Formula  Symmetry  System  Functional  Remark  Result
Ge2 Pd1 Y3 Zn3  P-62m, #189  (10-10) face, 11.8 Å film  HSE06  -  computed bandgap energy 0.00 eV
Ag1 B1 Se2  I-42d, #122  (110) face, 4.0 Å film  HSE06  -  computed bandgap energy 3.05 eV
Ca1 Cr2 Hf1 O6  R3, #146  manganese-for-chromium substitution (Mn<sub>Cr</sub>) (site 1 of 2), 1 in 8  HSE06  -  computed HOMO-LUMO gap 2.470 eV; total spin moment per cell 1 μ_B; largest single-site spin moment (m<sub>max</sub>) 3.450 μ_B
Al1 Sn2 Y1  P4/mmm, #123  neutral aluminum interstitial (Al<sub>i</sub>), 32-atom cell  r²SCAN  -  maximum host-atom displacement Δr<sub>max</sub> 0.463 Å
Pd1 Ti5  Cmmm, #65  -  HSE06  -  DOS near E<sub>F</sub> (about ±0.4 eV) 0.859 states/eV per atom
S6 Sn3 Te2 Zr1  Cm, #8  chlorine-for-sulfur substitution (Cl<sub>S</sub>) (site 2 of 4), 1 in 12  HSE06  -  substitutional energy -0.58 eV
gamma-CuTi-type TiAg  -  copper-for-silver substitution (Cu<sub>Ag</sub>), 1 in 16  PBEsol  -  DOS near E<sub>F</sub> (about ±0.4 eV) 0.574 states/eV per atom
In1 K2 O4 Tl1  P2/m, #10  tin-for-indium substitution (Sn<sub>In</sub>), 1 in 4  TM  doubtful: it includes the strain energy of another functional's geometry  substitutional energy -0.10 eV
As2 Au2 C4 Ta1 Zr7  Cm, #8  far pair  WC  doubtful: it includes the strain energy of another functional's geometry  pair interaction energy E<sub>int</sub> (negative values indicate attraction) 0.001 eV
Fe1 Ga1 Mn1 Ni1  F-43m, #216  (110) face, 8.0 Å film  r²SCAN  doubtful  workfunction 4.65 eV
N2 Ti1 W1  P3m1, #156  (11-20) face, 4.6 Å film  HSEsol  doubtful  computed smallest valence-to-conduction band gap at the same k-point 0.308 eV
ordered SrPt<sub>2</sub>Ga<sub>0.5</sub>Al<sub>1.5</sub>  P-4m2, #115  neutral aluminum vacancy (V<sub>Al</sub>) (5-fold site), 30-atom cell  HSE06  -  DOS near E<sub>F</sub> (about ±0.4 eV) 0.378 states/eV per atom
Al4 As5 Ga2 Sb1  Cm, #8  germanium-for-arsenic substitution (Ge<sub>As</sub>) (site 2 of 5), 1 in 15  r²SCAN  -  substitutional energy 1.74 eV
Ga3 La1  P6<sub>3</sub>/mmc, #194  neutral gallium vacancy (V<sub>Ga</sub>), 24-atom cell  r²SCAN  -  average outward relaxation of the first-neighbor shell around the defect -0.055 Å; maximum host-atom displacement Δr<sub>max</sub> 0.071 Å
Ca1 Ga5 Sc4  P4/mmm, #123  -  r²SCAN  -  lattice parameter a 3.410 Å; c lattice constant 16.96 Å; mass per unit volume 4.789 g cm⁻³; average nearest-neighbour interatomic distance 2.917 Å; avg. distance from Ca to its 14 NNs 3.276 Å
Ni2Al2Se5  P-3m1  -  SCAN+rVV10  not the ground state; doubtful: it includes the strain energy of another functional's geometry  heat of formation -0.58 eV/atom